First-principles data

According to HSE06+D3(BJ), a free-standing 2D crystal of HfTi2Se6 in No. 162 (2 ML) has a calculated band-gap energy of 0.42 eV.
At the PET-MAD-S 1.6 (machine-learned potential) level, Ag4Zn2TiGeSe8 in No. 5 shows an atomic volume of 24.9 Å^3/atom.
At the HSE06 hybrid DFT level, MoRu6Al5 in No. 71 (remark: doubtful: it includes the strain energy of another functional's geometry) shows a formation energy per atom of -0.79 eV/atom.
At the DD-PBE0 level, a neutral V_{Ba} center (site 2 of 2) in Ba3ZrTi2O9 in No. 38 (30 atoms per supercell) shows a calculated width of the largest electronic gap close to E_F of 3.110 eV, a calculated energy of the lowest unoccupied state relative to the highest occupied state of 0.000 eV, a total spin magnetic moment of the cell of 2 μ_B and a largest local magnetic moment (spin contribution) of 0.528 μ_B.
According to SG4, the (010) surface of Zn2SeTe in Cm (10.4 Å film) has an ionisation energy of 5.28 eV.
At the TASK level, NbRh2Al in P4/mmm shows a mean density of states in a window of roughly ±0.4 eV centred on E_F of 0.489 states/eV per atom.
At the TASK level, a (10-10)-oriented Pb4Cd2Se5Te surface in No. 164 (film thickness 7.4 Å) shows an electron affinity of 3.19 eV.
According to r2SCAN+SOC, an Al_{Sn} center in SiSn in No. 53 (substituted fraction x = 1/16) (remark: doubtful: it includes the strain energy of another functional's geometry) has an energy of substitution of -0.24 eV.
At the WC level, Mg2Cd2S3Se in No. 123 shows a mean density of states in a window of roughly ±0.4 eV centred on E_F of 0.085 states/eV per atom.
According to mBEEF, Ca2AgGa3Ge4 in No. 115 has a mean density of states in a window of roughly ±0.4 eV centred on E_F of 0.320 states/eV per atom.
According to HSE06 hybrid DFT, the (010) surface of Y6BiSe5 in C2/m (18.4 Å film) has a calculated band-gap energy of 0.00 eV.
According to r2SCAN+D3(BJ), V5InB2 in No. 71 has an atomic volume of 12.6 Å^3/atom.
According to HSE06 hybrid DFT, a (100)-oriented GdNi4As2 surface in No. 136 (film thickness 3.6 Å) has a mean density of states in a window of roughly ±0.2 eV centred on E_F of 0.171 states/eV per atom, a spin polarization around the Fermi energy of 93.79 % and a largest local magnetic moment (spin contribution) of 7.141 μ_B.
At the HSE06 hybrid DFT level, a (110)-oriented TiIr2In surface in No. 123 (film thickness 8.4 Å) shows a calculated band-gap energy of 0.00 eV.
At the HSE06 hybrid DFT level, the (001) surface of Ru4Ni in Immm (6.5 Å film) shows an electron work function of 4.20 eV.
According to r2SCAN+D3(BJ), a Ta_{Mo} center (next to 3 S and 3 Se) in WMo2S3Se3 in No. 156 (substituted fraction x = 1/8) has an energy of substitution of -0.59 eV.
According to HSE06 hybrid DFT, a Hg_{Zn} center in hexagonal ZnTe in No. 186 (substituted fraction x = 1/18) (remark: doubtful: it includes the strain energy of another functional's geometry) has an energy of substitution of 0.75 eV.
At the r2SCAN meta-GGA level, the (100) surface of AgZn2AlSe4 in I-42m (5.8 Å film) shows a γ_surf of 0.62 J m⁻².
According to BEEF-vdW, a neutral Se_{Sn} center (next to 4 Se and 2 Te) in Sn3TeSe3 in No. 11 (28 atoms per supercell) has a mean density of states in a window of roughly ±0.4 eV centred on E_F of 0.406 states/eV per atom.
According to PBEsol+DMFT, a S_{Br} center (next to 3 Mo) in WMoAs2Br2 in No. 156 (substituted fraction x = 1/8) has a maximum long-time d-shell magnetic moment in the paramagnetic phase of 0.088 μ_B and an instantaneous d-shell moment (maximum over sites) of 1.729 μ_B.
According to r2SCAN meta-GGA, V2GaC in No. 166 has a lattice constant a of 2.923 Å, a cell parameter along the c axis of 19.36 Å, a mass per unit volume of 6.385 g cm⁻³, a mean nearest-neighbour distance of 2.187 Å and a minimum interatomic distance of 2.009 Å. When V2GaC (P63/mmc) is measured, the density is 6.39 g/cm³ (theoretical density from lattice parameters).
At the HSE06 hybrid DFT level, a (110)-cut slab of LaNi3Zn2 (thickness t ≈ 12 Å (ordered-cell indices), Co substitution at the outermost Ni sites) (remark: doubtful) shows an electron work function of 3.50 eV.
According to SG4, RbLiWO4 in No. 82 (remark: doubtful) has a harmonic average of the effective mass of holes over crystal directions of 4.602 m_0.
At the rMS-RPBEl level, HfZrMnFe in No. 216 shows a mean density of states in a window of roughly ±0.4 eV centred on E_F of 0.863 states/eV per atom and a largest local magnetic moment (spin contribution) of 0.000 μ_B.